According to r2SCAN, NiOsSi (F-43m, #216) has a formation energy of -0.18 eV per atom.